When a surface Si atom (bonded to 3 N, and to O of the adsorbate; 1.2 Å below the adsorbate-free surface's top heavy atom) beside reacted Hf(OMe)4 (turned into C4H12FHfO4 (with F from the slab, on Si)) on β-Si3N4(0001) with 6.0 F and 6.0 NH per nm² (areal coverage of 0.67 per square nanometer) is calculated with r2SCAN ΔSCF on r2SCAN+rVV10 geometries (remark: its lab check passed, but had no case like this; other products may be lower), the core-level Si 2p3/2 binding energy (from the vacuum level of the adsorbate-free surface, calibrated to one measured line) is 107.28 eV, the core-level Si 2p3/2 binding-energy shift (relative to the substrate's own line) is 0.49 eV, the initial-state part of the Si 2p3/2 shift (relative to the substrate's own line) is 0.26 eV and the final-state (screening) part of the Si 2p3/2 shift (relative to the substrate's own line) is 0.23 eV. We ran r2SCAN ΔSCF on r2SCAN+rVV10 geometries on a Si atom (bonded to H and N, and to 2 Ni of the surface) of intact adsorbed SiH3(NEt2) on bare NiAl(110) (coverage 1.08 per nm²) (remark: its lab check passed, but had no case like this) and found that its core-level Si 2p3/2 binding energy (from the Fermi level, calibrated to one measured line) is 100.67 eV. When a surface Si atom (bonded to 3 Co and 3 Si, and to O of the adsorbate; 0.1 Å above the adsorbate-free surface's top heavy atom) beside intact adsorbed acetone on (111)-oriented CoSi2 with a bare surface ending in the atomic planes Si, Co, Si (areal coverage of 0.91 per square nanometer) is calculated with r2SCAN ΔSCF on r2SCAN+rVV10 geometries (remark: its lab check passed, but had no case like this; a bond of the surface opens), the core-level Si 2p3/2 binding energy (from the Fermi level, calibrated to one measured line) is 99.46 eV, the core-level Si 2p3/2 binding-energy shift (relative to the substrate's own line) is 0.07 eV, the initial-state part of the Si 2p3/2 shift (relative to the substrate's own line) is -0.08 eV and the final-state (screening) part of the Si 2p3/2 shift (relative to the substrate's own line) is 0.15 eV. When a surface Si atom (bonded to F and 2 Si, and to Cl of the adsorbate; 1.5 Å below the adsorbate-free surface's top heavy atom; one of 2 alike) beside reacted Cl2 (split into 2 × Cl (on Si)) on Si(100)-(2×1), with one F on each dimer atom (coverage 0.85 per nm²) is calculated with HSE06 ΔSCF on r2SCAN+rVV10 geometries (remark: other products may be lower), the core-level Si 2p3/2 binding energy (from the vacuum level of the adsorbate-free surface, calibrated to one measured line) is 107.70 eV and the core-level Si 2p3/2 binding-energy shift (relative to the substrate's own line) is 1.98 eV. We ran r2SCAN ΔSCF on r2SCAN+rVV10 geometries on a surface Si atom (bonded to Cl, 2 Si and Ge; 2.1 Å below the surface's top heavy atom) of Si0.5Ge0.5(100)-(2×1), with one Cl on each dimer atom (remark: one random arrangement of the alloy) and found that its core-level Si 2p3/2 binding energy (from the vacuum level, calibrated to one measured line) is 106.07 eV, its core-level Si 2p3/2 binding-energy shift (relative to the substrate's own line) is 0.76 eV, its initial-state part of the Si 2p3/2 shift (relative to the substrate's own line) is 0.51 eV and its final-state (screening) part of the Si 2p3/2 shift (relative to the substrate's own line) is 0.25 eV. When a Si atom (in a molecule with no bond to the surface; bonded to 3 H and N) of intact adsorbed SiH3(NiPr2) on SiO2(101) (α-cristobalite, single SiOH: 4.9 nm⁻²) (areal coverage of 0.61 per square nanometer) is calculated with PBEsol ΔSCF on r2SCAN+rVV10 geometries (remark: its lab check passed, but had no case like this), the core-level Si 2p3/2 binding energy (from the vacuum level of the adsorbate-free surface, calibrated to one measured line) is 106.69 eV and the core-level Si 2p3/2 binding-energy shift (relative to the substrate's own line) is -1.71 eV. We ran RPBE ΔSCF on r2SCAN+rVV10 geometries on a surface Si atom (bonded to 4 Ni and Si, and to C of the adsorbate; level with the adsorbate-free surface's top heavy atom) beside intact adsorbed acetic acid on bare (010) surface of NiSi (space group Pnma, b < a and b < c) (areal coverage of 0.89 per square nanometer) (remark: its lab check passed, but had no case like this; the thin slab distorts; the surface is metastable, as it has a lower form; at best metastable, as a reacted form is lower) and found that its core-level Si 2p3/2 binding energy (from the Fermi level, calibrated to one measured line) is 99.29 eV and its core-level Si 2p3/2 binding-energy shift (relative to the substrate's own line) is -0.39 eV. We ran r2SCAN ΔSCF on r2SCAN+rVV10 geometries on a Si atom (in C3H9Si; bonded to 3 C, and to Ir of the surface) of reacted SiHMe3 (split into C3H9Si (on Ir) and H (on Ir)) on clean Ir(111) (areal coverage of 0.98 per square nanometer) (remark: its lab check passed, but had no case like this; other products may be lower) and found that its core-level Si 2p3/2 binding energy (from the Fermi level, calibrated to one measured line) is 98.97 eV. When a surface Si atom (bonded to 3 Si and 4 Ti, and to Al of the adsorbate; 0.4 Å below the adsorbate-free surface's top heavy atom) beside intact adsorbed AlCl3 on clean C54-TiSi2(001) slab (areal coverage of 0.64 per square nanometer) is calculated with RPBE ΔSCF on r2SCAN+rVV10 geometries (remark: its lab check passed, but had no case like this; the thin slab distorts; the surface is metastable, as it has a lower form; at best metastable, as a reacted form is lower; a bond of the surface opens), the core-level Si 2p3/2 binding energy (from the Fermi level, calibrated to one measured line) is 99.04 eV and the core-level Si 2p3/2 binding-energy shift (relative to the substrate's own line) is -0.03 eV. We ran RPBE ΔSCF on r2SCAN+rVV10 geometries on a Si atom (bonded to 2 H and 2 Cl, and to 2 Cu of the surface) of intact adsorbed SiH2Cl2 on bare Cu(111) (coverage 1.14 per nm²) (remark: its lab check passed, but had no case like this) and found that its core-level Si 2p3/2 binding energy (from the Fermi level, calibrated to one measured line) is 101.35 eV. When a Si atom (bonded to 3 H and N) of gaseous (dimethylamino)silane (SiH3(NMe2)) (isolated-molecule calculation) is calculated with r2SCAN ΔSCF on r2SCAN+rVV10 geometries, the core-level Si 2p3/2 binding energy (from the vacuum level, calibrated to one measured line) is 106.71 eV, the core-level Si 2p3/2 binding-energy shift (relative to Si bonded to 4 H in gaseous SiH4) is -0.39 eV, the initial-state part of the Si 2p3/2 shift (relative to Si bonded to 4 H in gaseous SiH4) is -0.10 eV and the final-state (screening) part of the Si 2p3/2 shift (relative to Si bonded to 4 H in gaseous SiH4) is -0.29 eV. We ran r2SCAN ΔSCF on r2SCAN+rVV10 geometries on a Si atom (in C2H6Si; bonded to 2 C, and to 2 Al of the surface) of the adsorbed product of the step SiMe3* → SiMe2* + Me* (earlier: SiMe3(NMe2) dissociates at its bond to NMe2) on clean Al(111) (areal coverage of 0.91 per square nanometer) (remark: its lab check passed, but had no case like this; the product may have lower forms) and found that its core-level Si 2p3/2 binding energy (from the Fermi level, calibrated to one measured line) is 99.10 eV. We ran PBEsol ΔSCF on r2SCAN+rVV10 geometries on a Si atom (bonded to N and 3 C) of intact adsorbed SiMe3(NMe2) on clean Rh(111) (areal coverage of 1.01 per square nanometer) (remark: its lab check passed, but had no case like this; the hole is probably overscreened in this small cell) and found that its core-level Si 2p3/2 binding energy (from the Fermi level, calibrated to one measured line) is 100.86 eV. When a Si atom (in C3H9Si; bonded to 3 C, and to Si of the surface) of the adsorbed product of the step Si-H* + SiMe3(NMe2) → Si-SiMe3* + HNMe2 on H-terminated 4H-SiC(0001) (one H per surface Si) (areal coverage of 1.02 per square nanometer) is calculated with PBEsol ΔSCF on r2SCAN+rVV10 geometries (remark: its lab check passed, but had no case like this; the product may have lower forms), the core-level Si 2p3/2 binding energy (from the vacuum level of the adsorbate-free surface, calibrated to one measured line) is 104.92 eV and the core-level Si 2p3/2 binding-energy shift (relative to the substrate's own line) is -0.66 eV. We ran HSE06 ΔSCF on r2SCAN+rVV10 geometries on a Si atom (in Cl5Si2; bonded to 2 Cl and Si, and to O of the surface) of the adsorbed product of the step O-H* + Si2Cl6 → O-Si(SiCl3)Cl2* + HCl (SiCl3 = trichlorosilyl) on amorphous InGaZnO4 with 6.9 OH per nm² (coverage 0.86 per nm²) (remark: its lab check passed, but had no case like this; one small patch, and a learned potential made the glass; the surface is metastable, as it has a lower form; the product may have lower forms) and found that its core-level Si 2p3/2 binding energy (from the vacuum level of the adsorbate-free surface, calibrated to one measured line) is 107.57 eV. We ran HSE06 ΔSCF on r2SCAN+rVV10 geometries on a Si atom (bonded to O and 3 C) of intact adsorbed SiMe3(OMe) on monoclinic HfO2(-111) hydroxylated to 2.3 bridged and 2.3 terminal OH groups/nm² (areal coverage of 0.76 per square nanometer) (remark: its lab check passed, but had no case like this; at best metastable, as a reacted form is lower) and found that its core-level Si 2p3/2 binding energy (from the vacuum level of the adsorbate-free surface, calibrated to one measured line) is 106.60 eV. We ran HSE06 ΔSCF on r2SCAN+rVV10 geometries on a Si atom (in C3H9Si; bonded to 3 C, and to O of the surface) of the adsorbed product of the step O-H* + SiMe3(NMe2) → O-SiMe3* + HNMe2 on hydroxylated bixbyite Y2O3(111), with 3.1 bridging OH per nm² (coverage 0.52 per nm²) (remark: its lab check passed, but had no case like this; the product may have lower forms) and found that its core-level Si 2p3/2 binding energy (from the vacuum level of the adsorbate-free surface, calibrated to one measured line) is 104.93 eV. When a Si atom (in C6H18N3Si; bonded to 3 N, and to Ru of the surface) of reacted SiH(NMe2)3 (split into C6H18N3Si (on Ru) and H (on Ru)) on clean Ru(0001) (areal coverage of 0.99 per square nanometer) is calculated with RPBE ΔSCF on r2SCAN+rVV10 geometries (remark: its lab check passed, but had no case like this; other products may be lower), the core-level Si 2p3/2 binding energy (from the Fermi level, calibrated to one measured line) is 100.69 eV. When a Si atom (bonded to H and 3 Cl) of intact adsorbed SiHCl3 on clean Mo(110) (areal coverage of 0.89 per square nanometer) is calculated with PBEsol ΔSCF on r2SCAN+rVV10 geometries (remark: its lab check passed, but had no case like this; at best metastable, as a reacted form is lower), the core-level Si 2p3/2 binding energy (from the Fermi level, calibrated to one measured line) is 102.78 eV.